PBEsol predicts that one Ir adatom on monolayer WS2 stretched biaxially by 3% (remark: the same calculation in r2SCAN+rVV10 missed its lab check on metal adatoms) has an adsorption energy from the free atom (negative if bound) of -3.908 eV.
PBEsol gives a single W adatom on two layers of pseudomorphic Nb on Mo(110) (remark: the same calculation in r2SCAN+rVV10 missed its lab check on metal adatoms; the added element's arrangement is assumed) an adsorption energy from the free atom (negative if bound) of -6.248 eV.
RPBE predicts that a single Mo adatom on Au(111) under 3% of biaxial compression (remark: the same calculation in r2SCAN+rVV10 missed its lab check on metal adatoms; the adatom is metastable, as it's lower once it enters or rearranges the surface) has an adsorption energy from the free atom (negative if bound) of -2.071 eV.
PBEsol predicts that a single F adatom on bare InAs(110) (remark: not checked against measurements) has an adsorption energy from the free atom (negative if bound) of -3.664 eV.
RPBE predicts that a lone Co adatom on the Cr-alloyed Cu(100) surface, with Cr in 25% of top-layer sites (remark: the same calculation in r2SCAN+rVV10 missed its lab check on metal adatoms; the added element's arrangement is assumed) has an adsorption energy from the free atom (negative if bound) of -2.813 eV.
r2SCAN+rVV10 predicts that a lone Cu adatom on the Bi-alloyed Ta(110) surface, with Bi in 25% of top-layer sites (remark: this method missed its lab check on metal adatoms; the adatom is metastable, as it's lower once it enters or rearranges the surface; probably depends on the cell's size; the added element's arrangement is assumed) has an adsorption energy from the free atom (negative if bound) of -3.694 eV.
r2SCAN+rVV10 predicts that one adsorbed lead atom on a dimerized Si(100)-(2×1) surface whose dimer atoms each carry a single hydrogen atom (remark: this method missed its lab check on metal adatoms) has an adsorption energy from the free atom (negative if bound) of -1.923 eV.
r2SCAN+rVV10 gives an individual H atom on the (0001) surface of Re (remark: not checked against measurements) an adsorption energy from the free atom (negative if bound) of -3.243 eV.
r2SCAN+rVV10 predicts that an individual Ni atom on the (0001) surface of Zn (remark: this method missed its lab check on metal adatoms; the adatom is partly embedded, or the surface buckles under it) has an adsorption energy from the free atom (negative if bound) of -2.671 eV.
HSE06+D3(BJ)//r2SCAN+rVV10 predicts that O single adatom on anatase TiO2 (101), no adsorbates (remark: not checked against measurements) has an adsorption energy from the free atom (negative if bound) of -1.840 eV.
r2SCAN+rVV10 gives a single Al adatom on Co(0001) under 1.5% of biaxial compression (remark: this method missed its lab check on metal adatoms) an adsorption energy from the free atom (negative if bound) of -3.893 eV.
RPBE predicts that a single Cl adatom on W(100) (remark: not checked against measurements) has an adsorption energy from the free atom (negative if bound) of -4.221 eV.
PBEsol predicts that a single In adatom on the bare wurtzite ZnO(10-10) surface (remark: the same calculation in r2SCAN+rVV10 missed its lab check on metal adatoms) has an adsorption energy from the free atom (negative if bound) of -2.456 eV.
r2SCAN+rVV10 predicts that a single In adatom on TiN(111), with a full layer of NH in the places of the next N (remark: this method missed its lab check on metal adatoms; an idealized termination) has an adsorption energy from the free atom (negative if bound) of -2.007 eV.
rev-vdW-DF2 predicts that a Sn adatom on bare GaN(10-10) (remark: the same calculation in r2SCAN+rVV10 missed its lab check on metal adatoms) has an adsorption energy from the free atom (negative if bound) of -2.887 eV.
r2SCAN+rVV10 predicts that a single Ni adatom on Ag(100) (remark: this method missed its lab check on metal adatoms) has an adsorption energy from the free atom (negative if bound) of -2.947 eV.
PBEsol gives an individual Cr atom on the (100) surface of Pd (remark: the same calculation in r2SCAN+rVV10 missed its lab check on metal adatoms) an adsorption energy from the free atom (negative if bound) of -3.975 eV.
RPBE gives an individual Bi adatom on the Ru(0001) slab with all fcc sites occupied by H atoms (remark: the same calculation in r2SCAN+rVV10 missed its lab check on metal adatoms) an adsorption energy from the free atom (negative if bound) of -2.273 eV.
RPBE predicts that an individual Bi atom on the (100) surface of Fe (remark: the same calculation in r2SCAN+rVV10 missed its lab check on metal adatoms) has an adsorption energy from the free atom (negative if bound) of -3.347 eV.
r2SCAN+rVV10 predicts that a single Pt adatom on two layers of pseudomorphic Ag on Pt(111) (remark: this method missed its lab check on metal adatoms; the program warned about an electronic state; the slab's magnetism may be an artefact; the added element's arrangement is assumed) has an adsorption energy from the free atom (negative if bound) of -3.999 eV.
r2SCAN+rVV10 predicts that an isolated Zn adatom on clean β-Si3N4(0001) (remark: this method missed its lab check on metal adatoms; the adatom is metastable, as it's lower once it enters or rearranges the surface; it lies within the top layers, so is no ordinary adatom; relaxed in another spin state, of nearly the same energy; the surface is metastable, as it has a lower form) has an adsorption energy from the free atom (negative if bound) of -1.887 eV.
PBEsol gives a single S adatom on Rh(110) (remark: not checked against measurements) an adsorption energy from the free atom (negative if bound) of -6.196 eV.
rev-vdW-DF2 predicts that a Bi adatom on bare InP(110) (remark: the same calculation in r2SCAN+rVV10 missed its lab check on metal adatoms) has an adsorption energy from the free atom (negative if bound) of -2.112 eV.
HSE06+D3(BJ)//r2SCAN+rVV10 gives a single Mg atom adsorbed on monolayer 1T-HfS2 (remark: the same calculation in r2SCAN+rVV10 missed its lab check on metal adatoms; the program warned about an electronic state; may depend on the cell and k-mesh) an adsorption energy from the free atom (negative if bound) of -1.284 eV.